At the DD-PBE0 on HSE06 geometries level, C on B's site next to C on N's site in BN (space group F-43m) (charge +1, spin 1/2, about Cs symmetry) shows a total spin population on the B atoms of 0.15 electrons, a total spin population on the C atoms of 0.30 electrons and a total spin population on the N atoms of 0.54 electrons.
According to PBEsol + non-self-consistent spin-orbit coupling on rescaled r²SCAN geometries, a free-standing 0.59 nm diameter [2-1-10] nanowire of NbSi2 (space group P6222) (9 atoms per repeat, as Nb3Si6) (remark: partly reconstructed from the ideal cut; functionals differ widely on its moments) has a N(E$_{F}$) of 0.850 states/(eV atom).
At the r2SCAN level, Ni on Si's site at the 90° Shockley partial in Si (space group Fd-3m) (Burgers vector 1/6⟨112⟩, line along ⟨110⟩, glide plane (111), core structure: glide set, with the single-period reconstruction, one defect per 15.4 Å of line) (remark: this method missed its lab check; the clean core has a lower form, which was corrected for) shows an E$_{b}$ to the dislocation (E$_{b}$ > 0 attractive), E$_{F}$ − E$_{VBM}$ = 0.08 eV of 1.56 eV and an E$_{b}$ to the dislocation (E$_{b}$ > 0 attractive), E$_{F}$ − E$_{VBM}$ = 0.59 eV of 1.51 eV.
At the r²SCAN+rVV10 level, a perovskite cell of 8 BaZrO$_{3}$ units with co-substitution of 1 Zr by Ta and 1 O by N (stress-free P4 structure, lowest-energy arrangement identified) (remark: not checked against measurements; its symmetry isn't settled) shows a computed band-gap energy of 2.93 eV.
At the RPBE//rev-vdW-DF2 level, the reaction C2* → 2 C* on Ru/Si-terminated CsCl-type RuSi(110) precovered with 12.3 Si per nm² (0.97 nm² surface supercell) (remark: the saddle has no imaginary mode on a rigid slab; the clean surface's value is doubtful) shows a transition-state energy relative to that on the clean surface, both referenced to the gas phase of -0.44 eV.
At the r²SCAN+rVV10 level, a 3-atom Mg cluster on Ta(110) (lowest form found, unreacted with the surface) (remark: this method missed its lab check) shows an energy gain per atom on clustering of isolated adatoms (positive if clustering is favourable) of -0.05 eV, a detachment energy of one atom to an isolated adatom of -0.09 eV, a formation energy per metal atom (reference: bulk metal) of -0.49 eV and a per-atom atomization energy of the supported cluster, to free atoms and the bare surface of 2.31 eV.
At the RPBE level, grain boundary diffusion of Mg along the Σ5 (310)[001] symmetric tilt grain boundary in fcc Al (remark: the same calculation in r2SCAN missed its lab check) shows an excess energy of Mg on a substitutional site over the most favorable Mg configuration there of 0.00 eV, a relative stability of the Mg_Al–V_Al pair (energy above the most stable Mg state there) of 0.54 eV and an energy difference between the Mg interstitial or interstitialcy and the most stable state of Mg there of 0.36 eV.
At the r²SCAN-D4/SMD//B3LYP-D4 level, the aqueous oxidation of the Ga-P bond of Ga(OH)2(H2O)-PH2 (a cluster model of GaP) by HO2⁻ (3 further explicit waters, etchant at 1 mol/L, multistep oxidation) (remark: this method missed its lab check; the metal has fewer neighbors than in many solids, so may react far more easily than its film; the metal may hold too few waters; ωB97M-V's barriers on metals are below measured ones) shows a ΔG‡(25 °C, largest rise from reactants or any earlier minimum) of 63.9 kJ/mol and a log10 of the pseudo-first-order Eyring rate constant per bond in s⁻¹ at 25 °C and 1 mol/L etchant of 1.6.
According to HSE06 + one-dimensional multiphonon theory, a magnesium–magnesium defect pair (Mg$_{\mathrm{Si}}$–Mg$_{\mathrm{Si}}$) in 4H-SiC (one Si(h) and one Si(k) site, total magnetic moment 2 μB in charge state 0 and 3 μB in charge state -1, metastable configuration for charge -1) (remark: the spin is unsure; may be a broken-symmetry spin state; from an extrapolated curve; near or past the s-wave limit, so it only shows fast capture; depends on where the coupling is taken; such values missed their lab check badly, and real capture can be far faster) has a hole capture cross section by direct multiphonon emission at 300 K for the defect in charge state -1 of 1.9e-14 cm², a hole capture cross section by direct multiphonon emission at 150 K for the defect in charge state -1 of 3.1e-14 cm², a hole capture cross section by direct multiphonon emission at 450 K for the defect in charge state -1 of 1.6e-14 cm², a direct multiphonon rate coefficient for hole capture at T = 300 K into the defect with initial charge q = -1 of 1.7e-07 cm³/s and an E$_{a}$(σ$_{p}$) near 300 K, q = -1 before capture of -0.01 eV.
At the rev-vdW-DF2 level, the reaction Cu(dmap)* → Cu* + dmap* on Al/Cu-terminated θ-CuAl2(101) (dmap: 1-dimethylamino-2-propoxide) (remark: this method missed its lab check) shows a barrier height from the adsorbed reactant to the transition state of 0.39 eV.
According to RPBE//rev-vdW-DF2, the Ir adatom on B-precovered Ir(111) (23.3 B/nm²) (1.03 nm² surface supercell) (remark: the same calculation in rev-vdW-DF2 missed its lab check on clean surfaces; the search may have missed a lower arrangement of the layer) has a formation energy relative to the Ir bulk phase of -0.01 eV and a shift in adsorption energy vs. the clean surface (positive if weaker) of -1.73 eV.
According to RPBE//rev-vdW-DF2, TiCpCl3 adsorbed on Si-terminated C54-TiSi2(111) precovered with 13.9 H per nm² (1.36 nm² surface supercell) (remark: the same calculation in rev-vdW-DF2 missed its lab check on clean surfaces; the surface itself rearranges; may include a further rebuilding of the surface) has an adsorption energy, with more negative values meaning stronger binding of 0.33 eV and a shift in adsorption energy vs. the clean surface (positive if weaker) of -0.03 eV.
According to r²SCAN+rVV10, Pca2₁ ZrO$_{2}$:N (3.12% anion-site substitution, 1.56% of O sites vacant for charge compensation) (biaxially strained (+2%) (111) film, Zr$_{32}$O$_{61}$N$_{2}$ cell, single-domain reversal with O anions crossing the cation planes, through the Pbcm structure) has an average anion displacement relative to the cations of 0.763 Å and an effective charge per anion over the polarization reversal path of -2.02 e.
According to r²SCAN with half a core hole, an O atom (neighbours Ga at 1.93 Å (which has 5 O), Ga at 1.95 Å (5 O), In at 2.27 Å (6 O), In at 2.47 Å (6 O)) in In-Ga-Zn oxide (amorphous, 3:2:1 metal atomic ratio) (quenched structure 7, no defects, broadening of 1 eV, energy axis shifted so the ZnO peak matches experiment) (remark: such values missed their lab check; a learned potential made the glass) has an O K-edge absorption onset at a cross section of 0.25 Mb of 531.69 eV, an absorption-weighted mean photon energy ⟨E⟩ at the O K edge from 528 to 548 eV of 538.88 eV, a position of the 1st of 3 absorption peaks at the O K edge of 533.6 eV, an E$_{peak}$ (O K-edge XAS, 2nd of 3 peaks) of 538.1 eV and an E$_{peak}$ (O K-edge absorption, peak 3 of 3) of 542.0 eV.
According to rev-vdW-DF2//r²SCAN+rVV10, the removal of one surface atom as TiCl4(g) on initially bare tetragonal SrTiO3(001), TiO2-ended, after adsorbing 9.9 HCl per nm² (1.21 nm² cell) (remark: not checked against measurements; a rebuilt layer, which a real surface needn't reach; an upper bound) has an E$_{removal}$ (easiest site found, any ligands from the surface) of 3.21 eV.
At the r2SCAN level, (001) cleavage through a layer of substitutional Zr on Mo sites in MoSi$_{2}$ (space group I4/mmm) (C11b structure, Zr sheet of 2.44 nm⁻² or 1 per 4 primitive surface cells, uncharged cell, fracture plane between atomic layers spaced 1.33 Å, Si outermost on each face) shows a rigid-body separation energy E$_{sep}$ at a crack opening of 0.25 Å of 0.379 J m⁻², a rigid-body separation energy E$_{sep}$ at a crack opening of 0.45 Å of 0.976 J m⁻², a rigid-body separation energy E$_{sep}$ at a crack opening of 0.57 Å of 1.374 J m⁻², a rigid-body separation energy E$_{sep}$ at a crack opening of 0.65 Å of 1.640 J m⁻², a rigid-body separation energy E$_{sep}$ at a crack opening of 0.9 Å of 2.431 J m⁻² and a rigid-body separation energy E$_{sep}$ at a crack opening of 1.4 Å of 3.617 J m⁻².
According to HSE06, Hf on Al's site next to a vacancy of N in wurtzite AlN (space group P63mc) (net spin 1 μB at charge +1 and 2 μB at charge 0) (remark: such barriers missed their lab check, and real ones can be far lower) has a classical thermal barrier for electron capture from the 1D configuration-coordinate model, starting charge state +1 of 0.88 eV, a Marcus barrier for conduction-band electron capture by the +1 charge state of 0.79 eV and an activation barrier for capture of a hole at charge 0, Marcus model of 2.34 eV.
According to r2SCAN, an H atom (of a hydroxyl; nearest O at 0.982 and 1.80 Å; its O has Ga at 1.92 Å (which has 4 O), Zn at 2.03 Å (4 O), Zn at 2.25 Å (5 O)) at an O vacancy holding two H (charge +2; as one H on metal and a hydroxyl; the missing O was bonded to 4 Zn; nearest metals Zn at 1.8 Å, Zn at 1.9 Å, Zn at 2.1 Å, Zn at 2.4 Å and Zn at 3.4 Å) in amorphous ternary oxide containing gallium and zinc in a mole ratio of 1 to 2 (remark: such values missed their lab check, which had only other elements; a learned potential made the glass) has a ²H QCC (C_Q) of 0.236 MHz and an EFG asymmetry parameter η of 0.08.
According to harmonic transition-state theory on optB88-vdW//rev-vdW-DF2, the reaction Ru(acac)3* → Ru(CH$_{3}$C(O)CHC(CH$_{2}$)O)(acac)2* + H* on Ru(10$\bar{1}$5) precovered with 5.9 NH per nm² (1.69 nm² cell, acac: acetylacetonate) (remark: the same calculation in rev-vdW-DF2 missed its lab check on clean surfaces' barriers; the layer rearranges into a higher form than its reference, and a lower one may exist; the search may have missed a lower arrangement of the layer; may be too fast, as any rise to the separated fragments isn't counted) has a base-10 logarithm of the forward reaction rate constant in s⁻¹ at 200 °C of 6.9, a base-10 logarithm of the forward reaction rate constant in s⁻¹ at 300 °C of 7.9, a base-10 logarithm of the forward reaction rate constant in s⁻¹ at 400 °C of 8.6 and a log10(reaction probability per collision from the gas) at 300 °C, site blocking by the layer ignored of 0.0.
According to r²SCAN+rVV10, Zn2 cluster on Ag(111) (lowest-energy geometry found, no chemical reaction with the support) (remark: this method missed its lab check) has an energy gain per atom on clustering of isolated adatoms (positive if clustering is favourable) of 0.07 eV, a detachment energy of one atom to an isolated adatom of 0.14 eV, a formation energy per metal atom (reference: bulk metal) of 0.54 eV and a per-atom atomization energy of the supported cluster, to free atoms and the bare surface of 1.15 eV.
According to HSE06, a titanium–vacancy defect pair (Ti$_{\mathrm{Zr}}$–v$_{\mathrm{O}}$) in monoclinic ZrO$_{2}$ (charge -1, spin 1/2, on the O site with 3 Zr at a mean 2.09 Å, about C1 symmetry, nucleus: Ti with 6 O at 2.04 to 2.40 Å, part of the defect and with the most spin) (remark: not checked against measurements) has a ⁴⁷Ti quadrupolar coupling constant of -29.7 MHz and an EFG asymmetry parameter η of 0.86.
At the HSE06-D3(BJ)//r²SCAN+rVV10 level, the reaction H* + H* → H2(g) (recombinative desorption) at two top atoms that face each other across a trough (Al-H and As-H) on AlAs(110) slab, otherwise clean (1.36 nm² surface cell) (remark: not checked against measurements) shows a reaction energy to the separated products of -0.12 eV, a ΔE to the adsorbed products (before desorption) of -0.28 eV and an energy of desorption of the volatile reaction product of 0.15 eV.
According to LDA, a parallel bilayer of Bi2Se3 midway between AbCaB CaBcA and AbCaB AbCaB stacking (sites labeled bottom to top, uppercase for anions and lowercase for cations) (remark: not checked against measurements) has an energy relative to AbCaB CaBcA stacking of 67.43 meV per unit cell and a vertical distance between the nearest atomic planes of adjacent layers of 2.740 Å.
At the binary-encounter-Bethe (BEB) theory on G0W0 levels//ωB97X-D3(BJ) level, gaseous SnF(OH) (name: fluoro(hydroxo)tin) (remark: not checked against measurements) shows a Maxwellian EII rate coefficient at kT_e = 2 eV of 1.2e-16 m³/s, a Maxwellian EII rate coefficient at kT_e = 3 eV of 1.2e-15 m³/s, a Maxwellian EII rate coefficient at kT_e = 5 eV of 8.2e-15 m³/s and a Maxwellian EII rate coefficient at kT_e = 10 eV of 4.5e-14 m³/s.
According to r2SCAN, diffusive transport of zirconium in the bulk of molybdenum (remark: this method missed its lab check) has an excess energy of Zr on a substitutional site over the most favorable Zr configuration there of 0.00 eV and a relative stability of the Zr_Mo–V_Mo pair (energy above the most stable Zr state there) of 2.87 eV.
At the r2SCAN level, interstitially incorporated K in amorphous W$_{36}$Si$_{14}$N$_{50}$ (inserted into the largest voids, then relaxed, average over sites) (remark: this method missed its lab check; a learned potential made the glass; the glass settled further at some sites; other atoms move most in some hops; single hops understate the barrier to diffusion) shows a single-hop diffusion barrier, easiest hop of 2.67 eV and a dissolution energy at the saddle point of the lowest-barrier hop, relative to bulk K of 2.62 eV.
According to rev-vdW-DF2, the band of the bend of OH bonded to Hf and Si (one mode per cell) at the reacting site before the step O-HfCl3* + H2O2 → O-HfCl2(OOH)* + HCl (earlier: HfCl4 binds at O-H and loses Cl as HCl) on α-cristobalite SiO$_{2}$(101) with a single-silanol density of 4.9 nm⁻² (1.6 nm² supercell) (remark: such values missed their lab check in r2SCAN+rVV10) has a harmonic frequency ω of 1124 cm^-1.
At the r2SCAN level, an H atom (neighbours In at 1.74 Å (which has 5 O); nearest O at 2.53 and 2.55 Å) at interstitial H (charge -1; as H on metal; nearest metals In at 1.7 Å, In at 2.7 Å, In at 2.9 Å, In at 3.3 Å and In at 3.4 Å) in amorphous ternary oxide containing indium and gallium in a mole ratio of 2 to 1 (remark: such values missed their lab check, which had only other elements; a learned potential made the glass; usually not the lowest form at this charge; includes a lasting rearrangement of the glass) shows a ²H QCC (C_Q) of 0.061 MHz and an EFG asymmetry parameter η of 0.03.
At the harmonic transition-state theory on optB88-vdW//rev-vdW-DF2 level, *AlCl$_{2}$ → *AlCl + *Cl on Ni$_{2}$Al$_{3}$(10$\bar{1}$1) (Al-terminated) (remark: the same calculation in rev-vdW-DF2 missed its lab check on barriers) shows a base-10 logarithm of the forward reaction rate constant in s⁻¹ at 200 °C of 10.4, a base-10 logarithm of the forward reaction rate constant in s⁻¹ at 300 °C of 10.7, a base-10 logarithm of the forward reaction rate constant in s⁻¹ at 400 °C of 11.0 and a base-10 logarithm of the per-site reverse rate constant in s⁻¹ at 300 °C and unit coverages of 6.6.
At the HSE06 on r²SCAN geometries level, an O atom (bonded to 3 In; to 3 In and 1 Zn without the defect; 2.70 Å from the defect) at an O vacancy holding two H (charge +2; as one H on metal and a hydroxyl; the missing O was bonded to 4 In; nearest metals In at 2.1 Å, In at 2.3 Å, In at 2.3 Å, In at 2.6 Å and Ga at 3.5 Å) in In-Ga-Zn oxide (amorphous, 3:1:2 metal atomic ratio) (remark: such values missed their lab check; a learned potential made the glass) shows a ¹⁷O quadrupole coupling constant (C_Q) of 4.11 MHz.
According to rev-vdW-DF2, SiCl$_{2}$* dissociation to SiCl* + Cl* over Si-precovered, Si-terminated Mo$_{3}$Si(110) (14.8 adatoms/nm²) (1.35 nm² surface supercell) (remark: not checked against measurements; an adsorbed state may be short-lived; the surface itself rearranges; the layer rearranges into a higher form than its reference, and a lower one may exist; the layer has a lower arrangement that the search missed) has a reaction energy with each species adsorbed separately of 0.00 eV.
According to r²SCAN+rVV10, the nonpolar orthorhombic Pbcn polymorph of HfO$_{2}$ at an Ce cation fraction of 12.5% (in-plane cell vectors of the polar phase's (001) plane scaled by -2% biaxial strain, own orientation of lowest energy, one special quasi-random Hf$_{28}$Ce$_{4}$O$_{64}$ cell) (remark: not checked against measurements) has a shortest lattice parameter of the pseudocubic cell of 4.971 Å, a median of the three pseudocubic lattice parameters of 5.167 Å and a maximum pseudocubic lattice parameter of 5.647 Å.